Computed values

Formula, Symmetry, Functional, Remark, Energy of formation [eV/atom], expt.
wulfenite (lead molybdate), I4_1/a, revPBE+D3, D3 may have made this false, -1.8, "formation enthalpy = -1051.9 kJ/mol (wulfenite, 298.15 K)"
spinel CdIn2O4, Fd-3m, PBE+D3, -, -1.5, -